Computed values

## HfTa₂Nb₂, film, in (0001) orientation,, ~10 Å thick, indexed on the ordered crystal's axes, outermost Ta replaced by V
r2SCAN meta-GGA results
density of states within about 0.2 eV of the Fermi energy: 1.041 states/eV per atom
spin polarization around the Fermi energy: -19.26 %
maximum site-projected spin moment: 2.341 μB

## Mo2PtC (P-3m1), (10-10) surface, 10.0 Å film
r2SCAN+SOC results
density of states within about 0.2 eV of the Fermi energy: 0.645 states/eV per atom

## PtPd₂Au (R3̄m), (112̄0) slab, 11.1 Å thin film
HSE12s results
density of states within about 0.2 eV of the Fermi energy: 0.655 states/eV per atom

## YbNi₂B₂C (I4/mmm), (100) slab, 5.2 Å thin film
HSE06 hybrid DFT results
density of states within about 0.2 eV of the Fermi energy: 0.218 states/eV per atom

## ordered InTe₀.₅Se₀.₅ (R3̄m)
HSE06 hybrid DFT results
density of states within about 0.2 eV of the Fermi energy: 0.447 states/eV per atom
mean carrier speed at the Fermi energy: 8.377 10⁵ m/s

## IrGaGe₂ (Cmcm), (110) slab, 7.1 Å thin film
GGA-PBEsol results
density of states within about 0.2 eV of the Fermi energy: 0.406 states/eV per atom

## Co₃Si (Cmcm), (001) slab, 5.5 Å thin film
r2SCAN meta-GGA results
density of states within about 0.2 eV of the Fermi energy: 0.645 states/eV per atom
spin polarization around the Fermi energy: -45.19 %
maximum site-projected spin moment: 1.964 μB

## Ca₂Ag (P6̄2m), (101̄0) slab, 7.1 Å thin film
HSE06 hybrid DFT results
remark: doubtful
density of states within about 0.2 eV of the Fermi energy: 0.750 states/eV per atom

## TaNbCrRu (P4mm), (110) slab, 4.4 Å thin film
HSE06 hybrid DFT results
density of states within about 0.2 eV of the Fermi energy: 0.656 states/eV per atom
spin polarization around the Fermi energy: -57.25 %
maximum site-projected spin moment: 3.033 μB

## YB (Cmcm), (100) slab, 5.3 Å thin film
r2SCAN+D3(BJ) results
density of states within about 0.2 eV of the Fermi energy: 0.638 states/eV per atom

## Mg₃YCu₃ (P6₃/m), (0001) slab, 8.7 Å thin film
HSE06 hybrid DFT results
density of states within about 0.2 eV of the Fermi energy: 0.492 states/eV per atom

## SrAu₃ (R3̄m)
DFT-LDA results
density of states within about 0.2 eV of the Fermi energy: 0.326 states/eV per atom
mean carrier speed at the Fermi energy: 8.026 10⁵ m/s

## Sr₃IrN₃ (P6₃/m), (0001) slab, 13.1 Å thin film
r2SCAN meta-GGA results
density of states within about 0.2 eV of the Fermi energy: 0.811 states/eV per atom

## Zr₆AlAs₂, film, in (101̄0) orientation,, thickness ≈ 13 Å, indices referred to the ordered cell
DFT-LDA results
density of states within about 0.2 eV of the Fermi energy: 0.999 states/eV per atom

## Zr₃TaS₈ (R3̄m), 2D slab, N = 2 layers
HSE12 results
density of states within about 0.2 eV of the Fermi energy: 0.301 states/eV per atom

## RhAg₂F₈ (C2/m), (100) slab, 14.5 Å thin film
AM05 results
density of states within about 0.2 eV of the Fermi energy: 0.766 states/eV per atom
spin polarization around the Fermi energy: -55.65 %
maximum site-projected spin moment: 0.951 μB

## YNbN₂ (P6₃/mmc), (112̄0) slab, 7.9 Å thin film
DFT-LDA results
density of states within about 0.2 eV of the Fermi energy: 0.525 states/eV per atom

## Zr4Co (Ibam), (110) surface, 10.9 Å film
DFT-LDA results
density of states within about 0.2 eV of the Fermi energy: 1.173 states/eV per atom

## ReB2-type RuB₂ (P6₃/mmc), (101̄0) slab, 5.0 Å thin film
r2SCAN meta-GGA results
remark: doubtful
density of states within about 0.2 eV of the Fermi energy: 0.297 states/eV per atom

## La3Pd2Au3 (Cmcm), (010) surface, 10.5 Å film
HISS results
density of states within about 0.2 eV of the Fermi energy: 0.620 states/eV per atom

## OsO₂Cl₂ (I4/mmm), 2D slab, N = 3 layers
DFT-LDA results
remark: doubtful
density of states within about 0.2 eV of the Fermi energy: 0.994 states/eV per atom
maximum site-projected spin moment: 0.000 μB

## Ni4ZnO5, (001) film, about 7 Å thick ({110} on the underlying cubic axes)
GGA-PBEsol results
remark: not the ground state
density of states within about 0.2 eV of the Fermi energy: 0.646 states/eV per atom
spin polarization around the Fermi energy: -26.76 %
maximum site-projected spin moment: 1.278 μB

## VW₈ (I4/mmm), (100) slab, 9.4 Å thin film
HISS results
density of states within about 0.2 eV of the Fermi energy: 0.503 states/eV per atom

## BaAuGa2 (Cmcm)
r2SCAN meta-GGA results
density of states within about 0.2 eV of the Fermi energy: 0.431 states/eV per atom